Calculated properties

crystal, case, functional, remark, ⁷¹Ga C_Q [MHz]
amorphous InGaZnO4 (cooled at 270 K/ps), "Ga atom (bonded to 4 O; 2.99 Å from the defect) at interstitial H (charge +1; as a hydroxyl; nearest metals Zn at 2.5 Å, Zn at 2.5 Å, In at 2.7 Å, Ga at 3.0 Å and Ga at 3.0 Å)", HSE06 on r2SCAN geometries, such values missed their lab check; a learned potential made the glass, -6.8